Calculated properties

Compound & Space group & Theory & Remark & Result \\
\hline
PbGe$_2$SSe$_2$ & P3m1, trigonal & PET-OMat-S (machine-learned potential) & - & energy of formation -0.31 eV per atom \\
YGaN$_2$ & P3m1, trigonal & r2SCAN meta-GGA & doubtful & hole mass (harmonic mean over directions) 2.067 m_e \\
C4O6 & P21/c & rVV10 & - & lattice constant a 4.694 Å; lattice constant b 5.811 Å; lattice constant c 9.024 Å; density 2.178 g/cm³; mean distance to the nearest neighbour 1.294 Å; β of the conventional cell 116.8 ° \\
Y$_2$Si$_2$S$_7$ & C2/m, monoclinic & DFT-LDA & - & volume 22.6 Å³ per atom \\